{"compound": "O vacancy near the interface of a-HfO2 on ML MoS2", "system": "at a depth of 6.1 Å in amorphous HfO2 from interface 1, 3-fold coordinated by Hf", "method": "HSE06+D3(BJ)", "remark": "one site in one model; shallow levels aren't counted; includes a wider rearrangement of the stack; a lower structure may be missing", "lowest-energy charge state throughout the monolayer MoS2 gap [e]": 2}